First-principles data

## W (tungsten) (Im-3m, no. 229), F substituting for W in an off-center position
RPBE + defect scattering theory results
remark: spin-orbit coupling would change it
residual resistivity in the dilute limit: 16.3 μΩ cm per at.%

## MoSi2 (molybdenum disilicide) (I4/mmm, no. 139), Pt substituting for Si (PtSi)
PBEsol + defect scattering theory results
remark: not checked against measurements; only the initial slope, as a whole at.% may add far less; may not be converged with the cell's size
residual resistivity in the dilute limit (averaged over directions): 200 μΩ cm per at.%

## Al8Mo3 (C2/m), interstitial N, cell with β = 101°
LAK + defect scattering theory results
remark: not checked against measurements; only the initial slope, as a whole at.% may add far less; may not be converged with the cell's size
residual resistivity in the dilute limit (averaged over directions): 6750 μΩ cm per at.%

## TiSi2 (Fddd), In on Ti's site, with a the shortest axis and c the longest
r2SCAN + defect scattering theory results
remark: not checked against measurements
residual resistivity in the dilute limit (averaged over directions): 38.1 μΩ cm per at.%
residual resistivity in the dilute limit (along a): 38.6 μΩ cm per at.%
residual resistivity in the dilute limit (along b): 37.0 μΩ cm per at.%
residual resistivity in the dilute limit (along c): 38.8 μΩ cm per at.%

## Ti5Si3 (P63/mcm), interstitial O
PBEsol + defect scattering theory results
remark: not checked against measurements; only the initial slope, as a whole at.% may add far less; may not be converged with the cell's size
residual resistivity in the dilute limit (averaged over directions): 12.6 μΩ cm per at.%

## Ru (ruthenium) (P63/mmc, no. 194), substitutional Cd dopant (CdRu)
r2SCAN + defect scattering theory results
residual resistivity in the dilute limit (averaged over directions): 6.38 μΩ cm per at.%
residual resistivity in the dilute limit (along a): 6.92 μΩ cm per at.%
residual resistivity in the dilute limit (along c): 5.31 μΩ cm per at.%

## CuAl (C2/m, no. 12), Si substituting for Cu (SiCu), the 4i Cu position whose shortest interatomic distance is 2.49 Å, to Al, lattice parameter β = 125°
RPBE + defect scattering theory results
remark: not checked against measurements
residual resistivity in the dilute limit (averaged over directions): 7.84 μΩ cm per at.%

## CoSi2 (cobalt disilicide) (Fm-3m, no. 225), Al substituting for Si (AlSi)
LAK + defect scattering theory results
remark: not checked against measurements
residual resistivity in the dilute limit: 1.21 μΩ cm per at.%

## PtSi (Pnma), Ti on Pt's site
RPBE + defect scattering theory results
remark: not checked against measurements; the crystal distorts easily, so it may depend on the cell
residual resistivity in the dilute limit (averaged over directions): 58.0 μΩ cm per at.%

## NiAl (nickel monoaluminide) (Pm-3m, no. 221), vanadium substituting for Al
PBEsol + defect scattering theory results
remark: not checked against measurements
residual resistivity in the dilute limit: 11.6 μΩ cm per at.%

## Ni2Si (dinickel silicide) (Pnma, no. 62), F substituting for Si (FSi)
PBEsol + defect scattering theory results
remark: not checked against measurements
residual resistivity in the dilute limit (averaged over directions): 28.3 μΩ cm per at.%

## Ir (iridium) (Fm-3m, no. 225), substitutional W dopant (WIr)
RPBE + defect scattering theory results
remark: spin-orbit coupling would change it
residual resistivity in the dilute limit: 2.09 μΩ cm per at.%